Calculated properties

According to B2GP-PLYP-D3(BJ)//ωB97X-D3(BJ), the gas-phase ion-pair formation e⁻ + SiMeEt → SiMe⁺ + C2H5⁻ + e⁻ (remark: not checked against measurements) has a thermochemical threshold energy at 0 K of 10.20 eV. According to RPBE//rev-vdW-DF2, CNH* → NH* + C* on Al-terminated RuAl(100) (remark: not checked against measurements) has a reaction energy (each species adsorbed separately) of 0.24 eV. According to RPBE at r2SCAN's lattice, N on Si's site next to interstitial C in diamond cubic Si (Fd-3m) (charge -1, C1 symmetry, local vibrational mode: the 3rd highest of 5) has a harmonic wavenumber (64-site cell, one k-point) of 662 cm-1. According to r²SCAN, an In atom (bonded to 6 O; 3.83 Å from the defect) at interstitial H (charge -1; as H on metal; nearest metals Zn at 1.7 Å, Ga at 1.9 Å, In at 3.0 Å, In at 3.3 Å and Zn at 3.4 Å) in InGaZnO4 in the amorphous state (remark: such values missed their lab check, which had only other elements; a learned potential made the glass; usually not the lowest form at this charge) has a quadrupole coupling C_Q of ¹¹⁵In of 155 MHz and a field-gradient asymmetry η of 0.60.